Calculated properties

Task: estimate the DFT-r2SCAN result for RbAg2Hg2F7 (space group Immm).
Answer: mercury electric field gradient (Vzz) 10.6 ×10²¹ V/m², asymmetry parameter of the electric field gradient at Hg 0.46, Hg quadrupolar coupling magnitude 99.3 MHz and highest ν_NQR(Hg) 51.3 MHz